With DFT-r2SCAN, we obtain for Sn at the As position (9-fold site) in SrRh6As4 (space group P-6m2) (on 1 of 12 sublattice sites) a substitution energy E_sub of 0.44 eV.
With r2SCAN+D3(BJ), we obtain for CaMgSbI (space group R-3m) a directional harmonic mean hole mass ⟨1/m_h*⟩⁻¹ of 0.454 mₑ.
With DFT-r2SCAN, we obtain for Sb at the Al position (next to 6 Al and 6 Co) in Co2Al5 (space group P63/mmc) (on 1 of 20 sublattice sites) (remark: doubtful: the average over energy may be far from the value at the Fermi level itself, and can even change the other way) a density of states within about 0.4 eV of the Fermi energy of 0.301 states/eV per atom.
With DFT-r2SCAN, we obtain for Pt at the Pd position (site 1 of 5) in Pd7Ag5 (space group Pmm2) (on 1 of 21 sublattice sites) a substitution energy E_sub of 0.08 eV.